Computed values

Be on BeTe(110) by r²SCAN with HSE06 band edges (remark: this method failed a lab check: a barrier's change between two contacts on one III–V crystal; this method failed a lab check: a barrier's change between two nitrides or other such compounds on Si or Ge) -> electron Schottky barrier 1.13 eV, hole Schottky barrier 1.28 eV